| compound | theory | remark | work of separation [J/m²] |
|---|---|---|---|
| WN(0001) [P-6m2]/MoS2(0001) [P6_3/mmc], lattice match 2 | r²SCAN+rVV10 | this method failed a lab check: work of separation | 1.69 |